LiRhSe2 (P-3m1) by HSEsol => calculated band gap 1.28 eV
In3Al2P3As2 (R3m) by HSE06 => volume 24.6 Å³ per atom
Ag5Sn (P-62m), -2% biaxial strain in the (0001) plane by HSE06 => density of states within about 0.2 eV of the Fermi level 0.269 states/eV per atom, mean in-plane stress, positive in tension -3.641 GPa
HfNb2Mo3 (P4/mmm) by PBEsol => volume 16.7 Å³ per atom
La2Ag2O5 (C2/m), P = 4 GPa by HSE06 => density of states within about 0.2 eV of the Fermi level 0.188 states/eV per atom
MnSi4 (Im-3m), at the lattice parameters of MnGe4 by r2SCAN (remark: doubtful) => lowest optical phonon at the zone centre (negative if imaginary) -139.6 cm⁻¹
SiO2 (P6322) by B1WC => calculated band gap 7.28 eV [lab value: SiO2 (amorphous, fused silica): band gap 9.0 eV (298 K)]
Zn2SnSiO6 (R3) by r2SCAN => lowest optical phonon at the zone centre (negative if imaginary) 120.3 cm⁻¹
W2RuN (P-6m2) by LDA => density of states within about 0.2 eV of the Fermi level 0.513 states/eV per atom, mean Fermi velocity 4.071 10⁵ m/s
Ga3AlN2Sb2 (P3m1) by LDA => volume 17.3 Å³ per atom
Ag3VTe4 (P-43m) by PBEsol => hole mass (harmonic mean over directions) 0.416 m_e, shear modulus (Hill average) 8.62 GPa, Young's modulus (Hill average) 22.82 GPa, elastic constant C11 38.26 GPa, elastic constant C12 13.18 GPa
Zr3Ir6FeCo2 (C2/m) by PBEsol (remark: not the ground state) => density of states within about 0.4 eV of the Fermi level 0.968 states/eV per atom, spin polarisation near the Fermi level -13.86 %, shear modulus (Hill average) 133.6 GPa, Young's modulus (Hill average) 341.1 GPa, highest zone-centre vibration of the computed cell 251.2 cm⁻¹, largest spin moment on one atom 2.018 μB
MgCd2O3 (P-3m1), (0001) plane strained biaxially by -1.5% by PBEsol (remark: without LO-TO splitting) => top optical phonon 510 cm⁻¹
Mg4PdAg (P4/mmm) by r2SCAN (remark: doubtful: the k-mesh, or the interpolation on it, may be too coarse) => lattice constant a 3.251 Å, lattice constant c 10.57 Å
Ag2CdSiTe4 (I-42m) by LDA (remark: doubtful: the gap is so narrow that the bands may be crossed or inverted) => calculated smallest direct gap 0.083 eV
Ba4N2FCl (R-3m) by r2SCAN => density 5.187 g/cm³, mean distance to the nearest neighbour 2.861 Å, lattice constant a 4.048 Å, lattice constant c 42.76 Å, mean distance from the Cl site to its 6 nearest neighbours 3.324 Å